Calculated properties

## the reaction Ti(C6H6)2(g) + 2/3 Si3H8(g) → TiSi2(s) + C6H6(g) + 3 C2H2(g) + 8/3 H2(g)
optB88-vdW//rev-vdW-DF2 results
remark: this method missed its lab check, putting depositions too far uphill
reaction energy without zero-point or thermal corrections: 5.23 eV
reaction free energy at 200 °C with each gas at 1 bar: 1.61 eV
reaction free energy at 300 °C with each gas at 1 bar: 0.93 eV
reaction free energy at 400 °C with each gas at 1 bar: 0.24 eV